{"compound": "Si: the Si(001) surface with 2 O and 4 H added, and 2 Si removed, structure 168d07", "method": "PBEsol", "energy relative to the starting structure [eV]": -0.15}